First-principles data

We ran HSE06 hybrid DFT on Al adsorbed on free-standing single-layer SnO (remark: the same atoms are lower as another defect; such sites, shapes and spins missed their lab check) and found that its h_Al above the outer atomic plane (q = +1) is 1.76 angstrom, its Bader net charge on aluminum in charge state +1 is 0.89 e, its total magnetic moment (spin only) in charge state 0 is 1 Bohr magnetons, its shortest Al–O bond length, charge state 0 is 1.81 angstrom, its Bader net charge on aluminum in charge state 0 is 1.96 e and its total magnetic moment (spin only) in charge state -1 is 0.0 Bohr magnetons.
When the 6-cation-layer free-standing (0001) slab of hexagonal wurtzite ZnO (P63mc) (2×2 periodicity, ion pairs adsorbed at 4 per 36 Å², NH<sub>2</sub>⁻ on the positive side and H⁺ on the negative side) is calculated with r2SCAN on r2SCAN+rVV10 geometries (remark: not checked against measurements; includes the effect of the field from its faces' net charge), the surface excess energy per unit area relative to the parent crystal and gaseous NH<sub>3</sub> at 0 K, averaged over both sides is 1.082 J/m2 and the relative energy (bulk P63mc wurtzite plus free NH<sub>3</sub> at 0 K set to zero) is 203.6 meV per cation.
We ran RPBE on r2SCAN+rVV10 geometries on a slab of Pca2_1 Hf<sub>0.5</sub>Zr<sub>0.5</sub>O<sub>2</sub>(111) in contact on both sides with the (111) surface of short-circuited platinum electrodes (6 cation planes thick, ordered alloy, fcc Pt strained to fit the film, abrupt single-domain model, polarization counted from cubic fluorite, with Y in place of all the outermost cations and 1/2 O removed for each outermost cation at its top interface, at the bottom electrode) (remark: the same calculation in r2SCAN+rVV10 missed its lab check; an electrode reconstructed; includes any change in the interface's bonding) and found that its electron barrier change ΔΦ<sub>n</sub> upon polarization switching (away from the electrode minus toward it) is -0.05 eV.
We ran rev-vdW-DF2 on the band of the Si-O stretch of OH bonded to Si (2 modes per cell) at the reacting site before the step O-H* + SiMe3(NMe2) → O-SiMe3* + HNMe2 on β-Si<sub>3</sub>N<sub>4</sub>(0001) with 6.0 OH/nm² and 6.0 NH/nm² (1.5 nm² supercell) and found that its avg. bond length (stretching bonds) is 1.645 angstrom.
We ran r2SCAN meta-GGA on ZrN (space group Fm-3m, #225) (uniaxial tension along [100] superimposed on a constant hydrostatic pressure of 8 GPa, other stress components relaxed, stress and strain relative to the hydrostatic state) (remark: past the first instability in r2SCAN) and found that its [010] lateral strain at a longitudinal tensile strain of 10% is -1.4 %, its [010] lateral strain at a longitudinal tensile strain of 12.5% is -1.7 %, its [010] lateral strain at a longitudinal tensile strain of 13.4% is -1.9 %, its [010] lateral strain at a longitudinal tensile strain of 15% is -2.1 % and its [010] lateral strain at a longitudinal tensile strain of 17.5% is -2.4 %.
We ran LC-ωPBE-D3(BJ)/SMD//B3LYP-D4 on the aqueous cleavage of the Si-O bond of Si(OSiH3)(OH)2-OSiH3 (a cluster model of SiO2) by H3PO4 (no further explicit waters, etchant at 1 mol/L, an alternative to the lowest path found, associative path) (remark: this method missed its lab check) and found that its Gibbs free energy barrier at 25 °C (largest rise from the reactants or any preceding minimum) is 76.9 kJ mol⁻¹.
When interstitial Re in TiC (space group Fm-3m) is calculated with RPBE on r2SCAN geometries (remark: not checked against measurements; it pushes an atom of Ti off its site), the solution energy of Re relative to bulk Re is 8.58 eV.
When CH<sub>3</sub>CH(CH<sub>3</sub>)OH* dissociation to CH<sub>3</sub>CH(CH<sub>2</sub>)OH* + H* on CO/Ru(0001) with 9.8 CO species/nm² (1.02 nm² surface supercell) is calculated with harmonic transition-state theory on rev-vdW-DF2 (remark: this method missed its lab check on clean surfaces' barriers; any barrier to entering the layer is left out; may be too fast, as any rise to the separated fragments isn't counted), the log10 of the reactive uptake coefficient at 300 °C, excluding site blocking by the layer is -4.7.
We ran rev-vdW-DF2//r2SCAN+rVV10 on the etch step (*O)TiF3 + H2O(g) → *OH + TiF3(OH)(g) (H2O breaking the last Ti-O back bond; once the site has reacted with 2 HF; Ti in place of the reacting Si atom; the site also has a dative bond to *OH) on OH-terminated SiO<sub>2</sub>(101) (α-cristobalite, single silanols, 4.9 OH nm⁻²) (1.63 nm² supercell) (remark: not checked against measurements) and found that its adsorption energy of the pre-reaction complex (negative if exothermic) is -0.54 eV, its ΔE<sub>rxn</sub> with reactants and products at infinite separation is 0.62 eV, its reaction energy ΔE at the most favourable site found (isolated reactants to isolated products) is 0.54 eV, its reaction energy from separated reactants to adsorbed products is -0.35 eV and its desorption energy E<sub>des</sub> of the volatile product is 0.97 eV.
When a Zn atom (bonded to 5 O; 3.45 Å from the defect) at an O vacancy (charge 0; the missing O was bonded to 2 In and 2 Zn; nearest metals Zn at 1.5 Å, In at 1.9 Å, In at 2.0 Å, Zn at 2.9 Å and Zn at 3.5 Å) in non-crystalline In–Ga–Zn oxide with [In]:[Ga]:[Zn] = 5:1:3 is calculated with r2SCAN meta-GGA (remark: such values missed their lab check; a learned potential made the glass; the structure isn't a minimum in HSE06), the QCC C_Q for Zn-67 is -11.8 MHz and the asymmetry parameter η of the electric field gradient tensor is 0.46.
We ran r2SCAN meta-GGA on S trapped at a vacancy of Si in Mo3Si (space group Pm-3n) (S next to 12 Mo, including the vacancy's formation, S taken from S2 gas, removed Si referred to the pure element) (remark: not checked against measurements) and found that its heat of solution without zero-point correction is 1.92 eV and its ZPE-corrected solution energy is 1.93 eV.
We ran transition-state theory on r2SCAN+rVV10 on the reaction Al-O + NH3 → Al-NH2 + H-O of one molecule with one Al-O bond in LaAlO<sub>3</sub> glass (reaction at Al in 4-fold O coordination, cleaving a representative 1.79 Å bond to O that is linked to 2 Al and 1 La at 93° and 126° to the cleaved bond) (remark: not checked against measurements; a learned potential made the glass; other bonds change too; the search is unsure in glasses with a metal; the attacked bond doesn't fully break; includes a lasting rearrangement of the glass; no tunnelling or back reaction) and found that its log10 per-bond rate (s⁻¹, equilibrated with 1 bar of gas, 400 °C) is -11.6 and its log10 per-bond rate (s⁻¹, equilibrated with 1 bar of gas, 900 °C) is -4.5.
When an antiparallel bilayer of CdCl2 on HfSe2 with its upper layer shifted 5/12 of the cell's long diagonal from AbC CbA stacking (AbC AcB at 1/3, sites lettered bottom first, anions capitalized, common strained lattice) is calculated with r2SCAN+rVV10 (remark: not checked against measurements), the stacking energy ΔE<sub>stack</sub> relative to the AbC AcB registry is 8.79 meV per unit cell, the van der Waals gap (distance between facing atomic planes) is 3.166 angstrom and the electrostatic potential jump from the vacuum below to the vacuum above is 54.3 mV.
When boron trapped by the tantalum vacancy in Ta<sub>2</sub>N (space group P-31m, #162) (B coordinated by 5 Ta and 2 N, vacancy formation energy included, B referenced to α-rhombohedral boron and removed Ta to elemental Ta) is calculated with r2SCAN+rVV10 on rescaled r2SCAN geometries (remark: not checked against measurements; a site further from the vacancy may bind it more), the heat of solution without zero-point correction is 2.73 eV.
When amorphous indium gallium zinc oxide (In:Ga:Zn = 2:3:1 in atomic ratio) with interstitial hydrogen (average of 8 sites, each surrounded by 1 In + 1 Ga) is calculated with HSE06 hybrid DFT (remark: a learned potential made the glass; not checked against measurements; in r2SCAN it would probably ionise first at some sites), the minimum single-hop migration barrier of H among metal sites, q = -1 is 0.91 eV.
When Zn-site Au in MgZn<sub>3</sub>Se<sub>4</sub> (space group P-43m, #215) (ordered structure, atoms exchanged with the bulk elements) is calculated with rev-vdW-DF2 with HSE06 band edges (remark: not checked against measurements), the formation energy with the Fermi level at midgap is 2.32 eV and the defect charge state q (E<sub>F</sub> at midgap) is -1 e.
When As-site Se complexed with As-site N in zinc blende GaAs (charge 0, spin 1/2, about Cs symmetry, nucleus: Ga with 4 As at 2.45 to 2.47 Å, 4.31 Å from the atom with the most spin, mean of 2 alike) is calculated with DD-PBE0 on HSE06 geometries (remark: this charge is never the stable one; the cell is far too small for this state; rough, as it's sensitive to the k-mesh; the isotropic part lacks core polarization), the A<sub>iso</sub>(⁶⁹Ga) is 185 MHz and the ⁶⁹Ga anisotropic hyperfine parameter b (A∥ = a + 2b) is 2.92 MHz.
We ran PBEsol on rescaled r2SCAN geometries on bromine trapped by the silicon vacancy in RhSi (space group Pnma, #62) (Br adjacent to 6 Rh and 4 Si, including the cost of creating the vacancy, HBr as Br source with H<sub>2</sub> as by-product, elemental reservoir for the removed Si) (remark: not checked against measurements) and found that its heat of solution without zero-point correction is 3.90 eV and its heat of solution with the ZPE correction calculated in r2SCAN is 3.91 eV.
We ran r2SCAN meta-GGA on an In atom (bonded to 5 O and 1 H; to 6 O without the defect; 1.97 Å from the defect) at an O vacancy holding one H (charge +1; as H on metal; the missing O was bonded to 4 In; nearest metals In at 2.2 Å, In at 2.2 Å, In at 2.5 Å, In at 2.6 Å and Ga at 3.6 Å) in a-In-Ga-O (cation ratio In:Ga = 2:1) (remark: not checked against measurements; a learned potential made the glass; without the cell's charged background, about 0.2 eV higher per unit of positive charge; with the core hole its sign may differ) and found that its initial-state In 1s core-level binding energy shift relative to the In average in the defect-free film is 0.03 eV and its ΔE<sub>B</sub>(In 1s, initial state) with respect to the same site in the defect-free cell is 0.31 eV.
When a substitutional Te impurity complexed with a substitutional Ga impurity in diamond cubic Si (space group Fd-3m, #227) (charge 0, spin 1/2, about C3v symmetry, nucleus: Si with 4 Si at 2.36 Å, 4.48 Å from the atom with the most spin, mean of 3 alike, the higher in isotropic coupling's size of 2 such) is calculated with HSE06 hybrid DFT (remark: the cell is far too small for this state; sensitive to the k-mesh; the isotropic part lacks core polarization), the smallest-magnitude principal value of the ²⁹Si hyperfine tensor is -22.7 MHz, the intermediate-magnitude principal value of the ²⁹Si hyperfine tensor is -22.9 MHz and the silicon-29 hyperfine interaction along the principal axis of strongest coupling is -23.0 MHz.
When a C-site vacancy complexed with C-site F in 4H-SiC (both on k sites of C, spin moment 1 μB in charge state +2 and 0 μB in charge state +1, metastable in charge state +1) is calculated with HISS (remark: such values missed their lab check), the reorganisation energy λ for q = +2, starting at the q = +1 equilibrium geometry is 0.55 eV, the Huang–Rhys factor in charge state +2, starting from the geometry of charge state +1 is 11, the effective harmonic phonon energy of the q = +2 potential energy curve in the +2/+1 configuration coordinate diagram is 46 meV, the reorganisation energy λ for q = +1, starting at the q = +2 equilibrium geometry is 0.60 eV, the Huang–Rhys factor in charge state +1, starting from the geometry of charge state +2 is 10 and the effective harmonic phonon energy of the q = +1 potential energy curve in the +2/+1 configuration coordinate diagram is 52 meV.
When solid Zn2(C6H12NS2)4 (C6H12NS2 has SMILES CCN(C(=S)[S-])C(C)C) (crystalline molecular solid, P21/c symmetry, primitive-cell Z = 2) is calculated with PBE0-D4//rev-vdW-DF2 (remark: the same calculation in rev-vdW-DF2 missed its lab check on differences between like compounds; melting and decomposition are ignored; this method overstates metal-organics' vapor pressures, on average over tenfold), the log10(p<sub>vap</sub>/Pa) at 200 °C is 2.3, the log10(p<sub>vap</sub>/Pa) at 250 °C is 3.9 and the log10(p<sub>vap</sub>/Pa) at 300 °C is 5.1.
When interstitial H near the polar-face SiO<sub>2</sub>/4H-SiC interfaces, model 3 (0.1 Å into the amorphous SiO2 from interface 2, the C face, (000-1), of 4H-SiC against SiO2, bonded to 1 C at charge +1, bonded to 1 Si at charge -1) is calculated with r2SCAN meta-GGA (remark: one site in one model; its depth differs with its charge; the same calculation in HSE06 missed its lab check), the E<sub>t</sub> − E<sub>v</sub> (+1/-1), 4H-SiC is 1.83 eV.
We ran HISS on interstitial C near the interface of amorphous Al2O3 on amorphous InGaZn4O7 (3.5 Å into the amorphous InGaZn4O7 from interface 2, bonded to 3 O at charge +4, bonded to 1 In + 2 O at charge +2, Fermi level at the VBM of amorphous InGaZn4O7, against graphite) (remark: one site in one model; includes a wider rearrangement of the stack; not checked against measurements) and found that its E<sub>form</sub>(q = +3) is -5.06 eV and its E<sub>form</sub>(q = +2) is -4.02 eV.